{"formula": "monoclinic HfO2", "sg": "P21/c", "case": "Sr on Hf's site next to interstitial Cu, charge 0, spin 1/2, about C1 symmetry, nucleus: O with 1 Cu at 1.90 Å, 2 Hf at 2.11 to 2.12 Å and 1 Sr at 2.42 Å, 1.9 Å from the atom with the most spin", "xc": "HSE06", "¹⁷O A-tensor eigenvalue of smallest magnitude [MHz]": -13.2, "¹⁷O A-tensor eigenvalue of intermediate magnitude [MHz]": -13.3, "oxygen-17 hyperfine interaction tensor eigenvalue farthest from zero [MHz]": -62.5, "core correction A1c to the ¹⁷O Fermi-contact hyperfine coupling [MHz]": 13.1}
{"formula": "HfZrO4", "sg": "Pc", "case": "F on O's site next to La on Hf's site, polar orthorhombic phase, Hf and Zr in alternate (001) planes, charge -1, spin 1/2, on the O site with 1 Hf and 2 Zr at a mean 2.11 Å, about C1 symmetry, nucleus: O with 2 Zr at 2.06 to 2.23 Å, 1 Hf at 2.15 Å and 1 La at 2.82 Å, 2.23 Å from the atom with the most spin", "xc": "HSE06", "¹⁷O A-tensor eigenvalue of smallest magnitude [MHz]": 0.01, "¹⁷O A-tensor eigenvalue of intermediate magnitude [MHz]": 0.61, "oxygen-17 hyperfine interaction tensor eigenvalue farthest from zero [MHz]": -13.8, "core correction A1c to the ¹⁷O Fermi-contact hyperfine coupling [MHz]": 2.98}
{"formula": "θ-Al2O3", "sg": "C2/m", "case": "Ga on Al's site next to Hf on Al's site, charge 0, spin 1/2, on the Al site with 4 O at a mean 1.77 Å and the Al site with 6 O at a mean 1.93 Å, about C1 symmetry, nucleus: O with 2 Al at 1.76 to 1.80 Å and 1 Ga at 1.87 Å, 3.24 Å from the atom with the most spin", "xc": "HSE06", "remark": "this charge is never the stable one", "¹⁷O A-tensor eigenvalue of smallest magnitude [MHz]": -129, "¹⁷O A-tensor eigenvalue of intermediate magnitude [MHz]": -129, "oxygen-17 hyperfine interaction tensor eigenvalue farthest from zero [MHz]": -177, "core correction A1c to the ¹⁷O Fermi-contact hyperfine coupling [MHz]": 10.5}
{"formula": "monoclinic zirconium dioxide", "case": "nearest-neighbor Ga_{Zr}–Si_{Zr} pair, charge 0, spin 1/2, about C1 symmetry, nucleus: O with 1 Si at 1.64 Å, 1 Ga at 2.04 Å and 1 Zr at 2.19 Å, 4.25 Å from the atom with the most spin", "xc": "HSE06", "remark": "a lower, rearranged state exists", "¹⁷O A-tensor eigenvalue of smallest magnitude [MHz]": 0.20, "¹⁷O A-tensor eigenvalue of intermediate magnitude [MHz]": 0.28, "oxygen-17 hyperfine interaction tensor eigenvalue farthest from zero [MHz]": -11.0, "core correction A1c to the ¹⁷O Fermi-contact hyperfine coupling [MHz]": 3.01}